Simulation summary

- hexagonal NiCoAs in P-62m, hexagonal: AM05 ΔEf -0.25 eV per atom